According to rev-vdW-DF2, CH₂NH₂* dissociation to CHNH₂* + H* at the (0001) surface of ruthenium has a breaking C-H bond distance at the TS of 1.59 Å, an abs(ν_imag) at the TS, rigid slab of 824 cm⁻¹, a transition-state net Bader charge of the adsorbate of -0.26 e and a ZPVE correction to the forward barrier height of -0.12 eV.